DFT results

Formula	System	Method	Remark	Quadrupole coupling C_Q of ¹⁷O [MHz]	Field-gradient asymmetry η
amorphous InGaZnO4	O atom (bonded to 3 In at 2.08 to 2.14 Å), defect-free, melt-quenched sample 4	r²SCAN	such values missed their lab check; a learned potential made the glass	4.62	0.54